Calculated properties

r2SCAN+rVV10 gives the band of the symmetric Hf-O stretch of OH bonded to Hf (mixed with the motion of the slab's own bonds; one mode per cell) at the reacting site before the step O-H* + O-Hf(OH)3* → (O)2Hf(OH)2* + H2O (earlier: HfCl4 binds at O-H and loses Cl as HCl, then H2O replaces the grafted group's Cl with OH, releasing HCl (three times)) on amorphous SiO2 with 4.1 OH per nm² (1.5 nm² cell) (remark: such values missed their lab check in r2SCAN+rVV10; one small patch, and a learned potential made the glass; less sure, as it couples to atoms that were held) a band position (harmonic approximation) of 711 cm^-1 and a harmonic freq. (deuterated, H → D) of 700 cm^-1.